CoPd3Se4 (space group P4_2/m, no. 84), double counting: fixed, bands: r2scan, kelvin: 600
functional: r²SCAN+DMFT at 600 K with a fixed double counting, paramagnetic
paramagnet's gap by DMFT: 0.0 eV
paramagnet's largest lasting local moment along one axis by DMFT: 1.17 μB
largest instantaneous local moment along one axis by DMFT: 1.49 μB